Calculated properties

amorphous In-Ga oxide (In:Ga = 1:1), O atom (of a hydroxyl; neighbours Ga at 1.87 Å (which has 4 O), In at 2.16 Å (5 O); H at 0.996 Å; 1.0 Å from the defect) at interstitial H (charge +1; as a hydroxyl; nearest metals Ga at 2.3 Å, Ga at 2.5 Å, In at 2.7 Å, In at 2.8 Å and Ga at 3.3 Å), 1 eV broadening, energy scale calibrated to ZnO's measured peak by r²SCAN with half a core hole (remark: such values missed their lab check; a learned potential made the glass; includes a lasting rearrangement of the glass) => O K-edge absorption onset at a cross section of 0.25 Mb 533.49 eV, O K-edge XAS centroid (528–548 eV) 540.38 eV, O K-edge NEXAFS peak energy (sole peak) 541.2 eV
amorphous Ga-Zn oxide (Ga:Zn = 2:1), O atom (of a hydroxyl; neighbours Ga at 1.88 Å (which has 5 O), Zn at 1.90 Å (4 O); H at 0.989 Å; 0.99 Å from the defect) at interstitial H (charge +1; as a hydroxyl; nearest metals Ga at 2.4 Å, Zn at 2.5 Å, Zn at 2.6 Å, Ga at 2.7 Å and Ga at 3.0 Å), 1 eV broadening, energy scale calibrated to ZnO's measured peak by LAK with a full core hole on r²SCAN geometries (remark: such values missed their lab check; a learned potential made the glass; includes a lasting rearrangement of the glass) => O K-edge absorption onset at a cross section of 0.25 Mb 533.35 eV, O K-edge XAS centroid (528–548 eV) 540.07 eV, X-ray absorption peak energy Ep (O K edge, 1st of 2 peaks) 539.4 eV, energy of the 2nd of 2 peaks in the O K-edge XANES 542.6 eV
amorphous gallium zinc oxide with an atomic Ga:Zn ratio of 1:1, O atom (neighbours Ga at 1.80 Å (which has 4 O), Ga at 1.87 Å (5 O), Ga at 1.88 Å (5 O)), quenched sample no. 2, free of defects, convolved with a 1 eV broadening function, energies calibrated on the observed peak of ZnO by LAK with a full core hole on r²SCAN geometries (remark: such values missed their lab check; a learned potential made the glass) => O K-edge absorption onset at a cross section of 0.25 Mb 533.02 eV, O K-edge XAS centroid (528–548 eV) 539.46 eV, X-ray absorption peak energy Ep (O K edge, 1st of 3 peaks) 534.7 eV, energy of the 2nd of 3 peaks in the O K-edge XANES 539.3 eV, energy of the 3rd of 3 absorption maxima at the oxygen K edge 542.2 eV
amorphous indium gallium oxide with an atomic In:Ga ratio of 1:2, O atom (of a hydroxyl; neighbours Ga at 1.86 Å (which has 5 O), In at 2.28 Å (5 O); H at 0.973 Å; 0.97 Å from the defect) at interstitial H (charge +1; as a hydroxyl; nearest metals Ga at 2.5 Å, In at 2.9 Å, In at 2.9 Å, Ga at 3.0 Å and Ga at 3.2 Å), broadening = 1 eV, energy calibrated to expt. ZnO peak by r²SCAN with half a core hole (remark: such values missed their lab check; a learned potential made the glass; the structure isn't a minimum in HSE06) => O K-edge absorption onset at a cross section of 0.25 Mb 534.06 eV, O K-edge XAS centroid (528–548 eV) 539.95 eV, X-ray absorption peak energy Ep (O K edge, 1st of 2 peaks) 535.3 eV, energy of the 2nd of 2 peaks in the O K-edge XANES 538.1 eV
amorphous In-Ga-Zn oxide (In:Ga:Zn = 4:2:3), O atom (of a hydroxyl; neighbours Ga at 1.89 Å (which has 5 O), Zn at 1.93 Å (4 O); H at 0.995 Å; 0.99 Å from the defect) at interstitial H (charge +1; as a hydroxyl; nearest metals Ga at 2.3 Å, Zn at 2.4 Å, Ga at 2.8 Å, In at 3.1 Å and Zn at 3.2 Å), 1 eV broadening, energy scale calibrated to ZnO's measured peak by LAK with a full core hole on r²SCAN geometries (remark: such values missed their lab check; a learned potential made the glass) => O K-edge absorption onset at a cross section of 0.25 Mb 533.95 eV, O K-edge XAS centroid (528–548 eV) 539.37 eV, O K-edge NEXAFS peak energy (sole peak) 538.8 eV
a-In–Ga–Zn–O with cation ratio In:Ga:Zn = 4:1:1, O atom (neighbours Ga at 1.82 Å (which has 4 O), In at 2.08 Å (5 O), In at 2.11 Å (4 O); 2.57 Å from the defect) at an O vacancy (charge 0; the missing O was bonded to 2 In and 1 Ga; nearest metals In at 1.3 Å, In at 1.9 Å, Ga at 2.6 Å, Zn at 3.1 Å and In at 3.9 Å), broadening = 1 eV, energy calibrated to expt. ZnO peak by r²SCAN with half a core hole (remark: such values missed their lab check; a learned potential made the glass) => O K-edge absorption onset at a cross section of 0.25 Mb 531.62 eV, O K-edge XAS centroid (528–548 eV) 538.58 eV, X-ray absorption peak energy Ep (O K edge, 1st of 3 peaks) 532.8 eV, energy of the 2nd of 3 peaks in the O K-edge XANES 535.5 eV, energy of the 3rd of 3 absorption maxima at the oxygen K edge 538.5 eV
amorphous InGaZnO₄ generated with a cooling rate of 270 K/ps, O atom (neighbours Ga at 1.92 Å (which has 4 O), Zn at 1.96 Å (4 O), Zn at 2.07 Å (4 O), Zn at 2.08 Å (4 O); 2.9 Å from the defect) at an O vacancy (charge +2; the missing O was bonded to 2 In and 2 Zn; nearest metals In at 2.4 Å, Zn at 2.4 Å, In at 2.4 Å, Zn at 2.5 Å and Zn at 3.2 Å), broadening = 1 eV, energy calibrated to expt. ZnO peak by r²SCAN with half a core hole (remark: such values missed their lab check; a learned potential made the glass) => O K-edge absorption onset at a cross section of 0.25 Mb 532.55 eV, O K-edge XAS centroid (528–548 eV) 538.54 eV, O K-edge NEXAFS peak energy (sole peak) 535.6 eV
amorphous In-Ga-Zn oxide (In:Ga:Zn = 2:2:1), O atom (of a hydroxyl; neighbours Ga at 1.83 Å (which has 4 O), In at 2.18 Å (5 O); H at 0.986 Å; 0.99 Å from the defect) at interstitial H (charge +1; as a hydroxyl; nearest metals Ga at 2.3 Å, Ga at 2.5 Å, Zn at 2.6 Å, In at 2.7 Å and Zn at 3.2 Å), 1 eV broadening, energy scale calibrated to ZnO's measured peak by LAK with a full core hole on r²SCAN geometries (remark: such values missed their lab check; a learned potential made the glass) => O K-edge absorption onset at a cross section of 0.25 Mb 533.59 eV, O K-edge XAS centroid (528–548 eV) 539.60 eV, O K-edge NEXAFS peak energy (sole peak) 539.3 eV